1. Ti at the Σ9 (114)[1-10] symmetric tilt grain boundary in bcc Mo, one solute atom per 0.84 nm²: DFT (PBEsol) (remark: only its sign in r2SCAN was checked against measurements) solute-induced change in the work of separation per solute atom in the Rice-Wang model, lowest-energy site on either fracture surface (negative = embrittling) 0.05 eV